DFT results

At the r2SCAN+rVV10 level, Tl2MnO4 [P-3m1] shows a net spin moment of 0.00 μ_B/atom.